{"compound": "bare (110) face of tungsten", "system": "reaction Mo(NtBu)2(NMe2)2 → Mo(NtBu)(NMe2)2* + NtBu* (Mo(NtBu)2(NMe2)2 = bis(tert-butylimido)bis(dimethylamido)molybdenum), 1.48 nm² surface unit cell", "method": "r2SCAN+rVV10", "remark": "other bonds change too; the saddle covers only part of the step", "dTS(Mo–N) of the bond cleaved in the reaction [Å]": 3.57, "lower bound on ν_imag of the transition state [1/cm]": 93}